BEEF-vdW on rev-vdW-DF2 geometries gives an ordered monolayer of the sulfonic acid C10H5F17O3S (R-SO3H → RSO3* + ½ H2, R = 1H,1H,2H,2H-perfluorodecyl) on bare Cu(111) (3.04 molecules per nm², 1 per cell) (remark: not checked against measurements) a reaction energy per molecule (from the uncoated surface and the gas, negative if favourable) of -1.53 eV and a work function of the uncoated surface of 4.98 eV.